Calculated properties

optB86b-vdW on r²SCAN geometries predicts that dissolved Pt in RuSi (Pm-3m) (rich limits set by the pure elements or spontaneous vacancies, ignoring other compounds) (remark: not checked against measurements) has an equilibrium activation energy of diffusion as an interstitial, from its most stable site (Ru-rich) of 7.09 eV and an equilibrium activation energy of diffusion as an interstitial, from its most stable site (Si-rich) of 7.69 eV.

PBEsol on r²SCAN geometries gives Ir solute in trigonal CW2 (No. 162) (Δμi ≤ 0 and vacancy E_f ≥ 0 as the only bounds on the rich limits, no limits from other compounds) (remark: not checked against measurements) an equilibrium activation energy of diffusion as an interstitial, from its most stable site (W-rich) of 4.96 eV and an equilibrium activation energy of diffusion as an interstitial, from its most stable site (C-rich) of 5.06 eV.

RPBE on r²SCAN geometries predicts that Li solute in hexagonal B2Zr (No. 191) (Δμi ≤ 0 and vacancy E_f ≥ 0 as the only bounds on the rich limits, no limits from other compounds) (remark: not checked against measurements; may not be converged with the cell's size; this route is in doubt) has an equilibrium activation energy of diffusion as an interstitial, from its most stable site (Zr-rich) of 3.88 eV and an equilibrium activation energy of diffusion as an interstitial, from its most stable site (B-rich) of 6.86 eV.

RPBE on r²SCAN geometries gives Rh solute in tetragonal Si2W (No. 139) (Δμi ≤ 0 and vacancy E_f ≥ 0 as the only bounds on the rich limits, no limits from other compounds) (remark: not checked against measurements; may not be converged with the cell's size; this route is in doubt) an equilibrium activation energy of diffusion as an interstitial, from its most stable site (W-rich) of 6.14 eV and an equilibrium activation energy of diffusion as an interstitial, from its most stable site (Si-rich) of 7.05 eV.

r2SCAN gives dissolved Ge in ZrSi2 (Cmcm) (rich limits set by the pure elements or spontaneous vacancies, ignoring other compounds) (remark: not checked against measurements) an equilibrium activation energy of diffusion as an interstitial, from its most stable site (Zr-rich) of 5.44 eV and an equilibrium activation energy of diffusion as an interstitial, from its most stable site (Si-rich) of 4.65 eV.

PBEsol on r²SCAN geometries gives Ag solute in hexagonal NTa (No. 189) (Δμi ≤ 0 and vacancy E_f ≥ 0 as the only bounds on the rich limits, no limits from other compounds) (remark: not checked against measurements; may not be converged with the cell's size; this route is in doubt) an equilibrium activation energy of diffusion as an interstitial, from its most stable site (Ta-rich) of 8.34 eV and an equilibrium activation energy of diffusion as an interstitial, from its most stable site (N-rich) of 11.03 eV.

PBEsol on r²SCAN geometries gives Be solute in cubic CTa (No. 225) (Δμi ≤ 0 and vacancy E_f ≥ 0 as the only bounds on the rich limits, no limits from other compounds) (remark: not checked against measurements) an equilibrium activation energy of diffusion as an interstitial, from its most stable site (Ta-rich) of 4.45 eV and an equilibrium activation energy of diffusion as an interstitial, from its most stable site (C-rich) of 4.17 eV.

optB86b-vdW on r²SCAN geometries gives In solute in orthorhombic SiTi (No. 62) (Δμi ≤ 0 and vacancy E_f ≥ 0 as the only bounds on the rich limits, no limits from other compounds) (remark: not checked against measurements) an equilibrium activation energy of diffusion as an interstitial, from its most stable site (Ti-rich) of 7.01 eV and an equilibrium activation energy of diffusion as an interstitial, from its most stable site (Si-rich) of 5.47 eV.